{"formula": "tetragonal LaNiCuGa2", "sg": "P4/nmm", "xc": "r²SCAN", "bandwidth of hyperbolic dispersion [eV]": 0.00, "absorptive part ε_2 of the interband dielectric function averaged from 800 to 2500 nm": 37}
{"formula": "tetragonal TiMo8", "sg": "I4/mmm", "xc": "r²SCAN", "bandwidth of hyperbolic dispersion [eV]": 0.00, "absorptive part ε_2 of the interband dielectric function averaged from 800 to 2500 nm": 42}
{"formula": "La2MgIn5", "sg": "I4/mmm", "xc": "r²SCAN", "bandwidth of hyperbolic dispersion [eV]": 0.00, "absorptive part ε_2 of the interband dielectric function averaged from 800 to 2500 nm": 42}
{"formula": "rhombohedral In3Ga8Sn", "sg": "R3m", "xc": "r²SCAN", "bandwidth of hyperbolic dispersion [eV]": 0.00, "absorptive part ε_2 of the interband dielectric function averaged from 800 to 2500 nm": 105}
{"formula": "tetragonal SrPd4Au2", "sg": "I4/mmm", "xc": "r²SCAN", "bandwidth of hyperbolic dispersion [eV]": 0.00, "absorptive part ε_2 of the interband dielectric function averaged from 800 to 2500 nm": 32}
{"formula": "tetragonal La12ZnAl3", "sg": "P4/mmm", "xc": "r²SCAN", "bandwidth of hyperbolic dispersion [eV]": 0.00, "absorptive part ε_2 of the interband dielectric function averaged from 800 to 2500 nm": 44}
{"formula": "orthorhombic SrAgAl2Si", "sg": "Imm2", "xc": "r²SCAN", "bandwidth of hyperbolic dispersion [eV]": 0.12, "absorptive part ε_2 of the interband dielectric function averaged from 800 to 2500 nm": 16}
{"formula": "tetragonal Ca2Au3ZnAl4", "sg": "P-4m2", "xc": "r²SCAN", "bandwidth of hyperbolic dispersion [eV]": 0.00, "absorptive part ε_2 of the interband dielectric function averaged from 800 to 2500 nm": 33}